[r2SCAN+rVV10] amorphous CaMgSi2O6, reaction Si-O + HF → Si-F + H-O of one molecule with one Si-O bond, at one 1.65 Å bond picked as typical, with the attacked Si bonded to 4 O, and the leaving O to 2 Si at an angle of 121° to the bond (remark: a learned potential made the glass; other bonds change too): ΔE_ZPE (free gas + empty glass → pre-reactive complex) = 0.06 eV, zero-point energy correction to the reaction energy (relative to the free gas and the empty glass) = 0.12 eV